Task: estimate the PBEsol result for monoclinic ordered Mg₀.₂₅Cd₀.₂₅Hg₀.₂₅Zn₀.₂₅O (Cm, monoclinic).
Answer: enthalpy of formation -1.32 eV atom⁻¹